[LDA] perovskite SrHfO3, (001) film at -3% biaxial strain, space group I4/mcm, pseudocubic axes a ≤ b (remark: the same calculation in PBEsol on the r2SCAN+rVV10 structure missed its lab check; its symmetry isn't settled): high-frequency dielectric constant along a = 4.46, clamped-ion permittivity along the b axis = 4.46, high-frequency dielectric constant along c = 4.60
[GGA-PBEsol] perovskite KNbO3, (001) film at +1% biaxial strain, space group Amm2, pseudocubic axes a ≤ b (remark: the same calculation in PBEsol on the r2SCAN+rVV10 structure missed its lab check): high-frequency dielectric constant along a = 5.22, clamped-ion permittivity along the b axis = 5.22, high-frequency dielectric constant along c = 5.93
[LDA] TiO2 with a rutile-type crystal structure, (100) film strained 25% of the way to the lattice of RuO2, space group Pnnm, the ideal rutile cell's axes (remark: the same calculation in PBEsol on the r2SCAN+rVV10 structure missed its lab check): high-frequency dielectric constant along a = 7.57, clamped-ion permittivity along the b axis = 7.54, high-frequency dielectric constant along c = 8.89
[PBEsol on r2SCAN+rVV10 geometries] anatase TiO2 with 1 Ga for Ti and 1 P for Ti in 8 formula units, lowest arrangement found, stress-free, space group P1, the ideal anatase cell's axes a ≤ b (remark: this method missed its lab check): high-frequency dielectric constant along a = 5.98, clamped-ion permittivity along the b axis = 5.53, high-frequency dielectric constant along c = 4.78
[PBEsol on r2SCAN+rVV10 geometries] rutile TiO2 with 2 Al for Ti and 1 O vacancy in 8 formula units, lowest arrangement found, (101) film clamped to the lattice of IrO2, space group P1, the ideal rutile cell's axes (remark: this method missed its lab check): high-frequency dielectric constant along a = 5.65, clamped-ion permittivity along the b axis = 5.52, high-frequency dielectric constant along c = 6.52
[GGA-PBEsol] anatase TiO2 with 1 Bi for Ti and 1 interstitial H in 8 formula units, lowest arrangement found, stress-free, space group P1, the ideal anatase cell's axes a ≤ b (remark: the same calculation in PBEsol on the r2SCAN+rVV10 structure missed its lab check): high-frequency dielectric constant along a = 6.28, clamped-ion permittivity along the b axis = 6.70, high-frequency dielectric constant along c = 6.24
[LDA] anatase TiO2 co-doped with 1 N and 1 F on O sites per 16 formula units, lowest-energy ordering found, stress-free Pmm2 structure, ideal anatase setting with a ≤ b (remark: the same calculation in PBEsol on the r2SCAN+rVV10 structure missed its lab check): high-frequency dielectric constant along a = 6.85, clamped-ion permittivity along the b axis = 6.83, high-frequency dielectric constant along c = 6.30
[LDA] Ruddlesden–Popper (RP) compound Sr5Ti4O13, stress-free, space group Ccce, the ideal Ruddlesden-Popper cell's axes a ≤ b (remark: the same calculation in PBEsol on the r2SCAN+rVV10 structure missed its lab check): high-frequency dielectric constant along a = 5.88, clamped-ion permittivity along the b axis = 5.88, high-frequency dielectric constant along c = 5.69
[GGA-PBEsol] anatase cell of 8 TiO2 units with 1 of its titanium atoms replaced by zirconium, (001) film at +2% biaxial strain, space group P2, the ideal anatase cell's axes a ≤ b (remark: the same calculation in PBEsol on the r2SCAN+rVV10 structure missed its lab check): high-frequency dielectric constant along a = 6.38, clamped-ion permittivity along the b axis = 6.38, high-frequency dielectric constant along c = 6.00
[PBEsol on r2SCAN+rVV10 geometries] (111) SrO/BaO superlattice in the rock-salt structure, 2/1 cation-layer stacking, stress-free, P-3m1 symmetry, a_pc ≤ b_pc ≤ c_pc (remark: this method missed its lab check): high-frequency dielectric constant along a = 4.04, clamped-ion permittivity along the b axis = 4.04, high-frequency dielectric constant along c = 4.04
[GGA-PBEsol] Ruddlesden–Popper (RP) compound Ba4Hf3O10, fully relaxed, space group I4/mmm, axes of the ideal Ruddlesden-Popper cell with a ≤ b (remark: the same calculation in PBEsol on the r2SCAN+rVV10 structure missed its lab check; its symmetry isn't settled): high-frequency dielectric constant along a = 4.58, clamped-ion permittivity along the b axis = 4.58, high-frequency dielectric constant along c = 4.62
[GGA-PBEsol] anatase TiO2 with 1 Y for Ti and 1 Cl for O in 8 formula units, lowest arrangement found, stress-free, space group P1, the ideal anatase cell's axes a ≤ b (remark: the same calculation in PBEsol on the r2SCAN+rVV10 structure missed its lab check; functionals give different space groups): high-frequency dielectric constant along a = 6.06, clamped-ion permittivity along the b axis = 6.04, high-frequency dielectric constant along c = 5.84